Calculations on GaCl2I in C2/m, no. 12 (at 6 GPa) with DD-RSH-CAM yield a calculated E_g (direct) of 5.235 eV.